B$_5$P$_3$As$_2$ in R3m, +3% uniaxial strain along [0001]; PET-OMAD-S (machine-learned potential); energy relative to the unstrained structure 11.11 meV per atom; tension-positive uniaxial stress 9.331 GPa
SnCdSe$_2$ in P4/mmm, -2.4% uniaxial strain along [001]; MS2; volume per atom 24.1 Å³ per atom
RhIrO$_4$ in Cmmm; MACE-MPA-0 (machine-learned potential); modulus of rigidity (Hill average) 73.39 GPa; isotropic Young's modulus in the Voigt–Reuss–Hill (VRH) scheme 198.1 GPa
Cu$_2$CdTiTe$_4$ in I$\bar{4}$2m, -1% uniaxial strain along [110]; GGA-PBE (remark: doubtful: the gap is so narrow that the bands may be inverted); conduction-band effective mass 0.76 m_0